Computed values

Crystal & Case & Method & Remark & Base-10 logarithm of the forward reaction rate constant (s⁻¹) from the adsorbed complex at 300 °C & Base-10 logarithm of the forward reaction rate constant (s⁻¹) from the adsorbed complex at 400 °C \\
\hline
α-cristobalite SiO2(101) with 4.9 single silanols per nm² & reaction OH* + NH3 → NH2* + H2O (surface group's replacement), 1.63 nm² cell & transition-state theory on HSE06-D3(BJ)//r²SCAN+rVV10 & not checked against measurements; a higher saddle may lie on the way & -4.1 & -1.8 \\